Calculated properties

* SrLi₂PtPb [I4mm]: r2SCAN (remark: without LO-TO splitting) ω_max(Γ) 356 cm^-1
* V₅Ge [Cmmm]: PET-OMat-S (machine-learned potential) (remark: without LO-TO splitting) ω_max(Γ) 311 cm^-1
* LaPdAs₂ [R-3m]: PBEsol (remark: without LO-TO splitting) ω_max(Γ) 173 cm^-1
* barium hexafluorostannate [R-3m], +1% uniaxial strain along [11-20]: r2SCAN (remark: without LO-TO splitting) ω_max(Γ) 584 cm^-1
* GaInPSb [I212121]: HSE06 (remark: without LO-TO splitting) ω_max(Γ) 324 cm^-1
* InMnGaF₆ [P312]: PET-OMat-S (machine-learned potential) (remark: without LO-TO splitting) ω_max(Γ) 469 cm^-1
* antiperovskite Ca₃SnO [Pm-3m], -3% uniaxial strain along [111]: GAM (remark: without LO-TO splitting) ω_max(Γ) 280 cm^-1
* β-WB [Cmcm]: HISS (remark: without LO-TO splitting) ω_max(Γ) 688 cm^-1
* RbMgSbI₆ [P312], at 4 GPa: BEEF-vdW (remark: without LO-TO splitting) ω_max(Γ) 229 cm^-1
* Sc₂ZnIn [P4/mmm]: HSE06 (remark: without LO-TO splitting) ω_max(Γ) 227 cm^-1
* Sr2PdCu [R3m]: r2SCAN (remark: without LO-TO splitting) ω_max(Γ) 192 cm^-1
* Al₃B₃As₄Sb₂ [P3m1], -1.5% biaxial strain in the (0001) plane: PBEsol (remark: without LO-TO splitting) ω_max(Γ) 615 cm^-1